| Formula | Theory | Remark | Result |
|---|---|---|---|
| a single Ag adatom at an A step (with a square microfacet) of Pd(111) | transition-state theory on PBEsol | the same calculation in r2SCAN+rVV10 missed its lab check on barriers; only a scale, as the barrier is under 3 kT | k_terrace per path for hopping (T = 100 °C) 8.7e+10 s⁻¹; k_terrace per path for hopping (T = 250 °C) 1.9e+11 s⁻¹; k_terrace per path for hopping (T = 400 °C) 3e+11 s⁻¹ |
| a single Sn adatom at a close-packed step of Mo(110) | transition-state theory on r²SCAN+rVV10 | this method missed its lab check on barriers; the slab's magnetism may be an artefact | k_terrace per path for hopping (T = 25 °C) 28000 s⁻¹; k_terrace per path for hopping (T = 100 °C) 1.1e+06 s⁻¹; k_terrace per path for hopping (T = 250 °C) 6.7e+07 s⁻¹; k_terrace per path for hopping (T = 400 °C) 6.6e+08 s⁻¹ |
| single Mo adatom at a close-packed step of Ag(100) | transition-state theory on PBEsol with r²SCAN+rVV10's prefactor | the same calculation in r2SCAN+rVV10 missed its lab check on barriers; the adatom is metastable, as it's lower once it enters or rearranges the surface | k_terrace per path for hopping (T = 25 °C) 170 s⁻¹; k_terrace per path for hopping (T = 100 °C) 19000 s⁻¹; k_terrace per path for hopping (T = 250 °C) 4e+06 s⁻¹; k_terrace per path for hopping (T = 400 °C) 8e+07 s⁻¹ |
| a single Mn adatom at a close-packed step of Ta(110) | transition-state theory on RPBE with PBEsol's prefactor | the same calculation in r2SCAN+rVV10 missed its lab check on barriers; functionals disagree on its spin | k_terrace per path for hopping (T = 25 °C) 1.3e+07 s⁻¹; k_terrace per path for hopping (T = 100 °C) 1.5e+08 s⁻¹; k_terrace per path for hopping (T = 250 °C) 2.4e+09 s⁻¹; k_terrace per path for hopping (T = 400 °C) 1.1e+10 s⁻¹ |
| isolated In adatom at the A-type step (square microfacet) of Rh(111) | transition-state theory on r²SCAN+rVV10 with PBEsol's prefactor | this method missed its lab check on barriers; the slab's magnetism may be an artefact; only a scale, as the barrier is under 3 kT | k_terrace per path for hopping (T = 100 °C) 1.1e+11 s⁻¹; k_terrace per path for hopping (T = 250 °C) 2.2e+11 s⁻¹; k_terrace per path for hopping (T = 400 °C) 3.2e+11 s⁻¹ |
| Ni adatom at a close-packed step edge on Ni(100) | transition-state theory on r²SCAN+rVV10 with RPBE's prefactor | this method missed its lab check on barriers | k_terrace per path for hopping (T = 25 °C) 1.1 s⁻¹; k_terrace per path for hopping (T = 100 °C) 350 s⁻¹; k_terrace per path for hopping (T = 250 °C) 260000 s⁻¹; k_terrace per path for hopping (T = 400 °C) 1e+07 s⁻¹ |
| one adsorbed bismuth atom at a step with a triangular microfacet (B type) on the (111) surface of gold | transition-state theory on PBEsol with r²SCAN+rVV10's prefactor | the same calculation in r2SCAN+rVV10 missed its lab check on barriers | k_terrace per path for hopping (T = 25 °C) 2.3e+10 s⁻¹; k_terrace per path for hopping (T = 100 °C) 5.5e+10 s⁻¹ |
| Nb adatom at a close-packed step edge on Nb(110) | transition-state theory on PBEsol | the same calculation in r2SCAN+rVV10 missed its lab check on barriers | k_terrace per path for hopping (T = 25 °C) 8.1e+07 s⁻¹; k_terrace per path for hopping (T = 100 °C) 5.8e+08 s⁻¹; k_terrace per path for hopping (T = 250 °C) 5.5e+09 s⁻¹; k_terrace per path for hopping (T = 400 °C) 1.9e+10 s⁻¹ |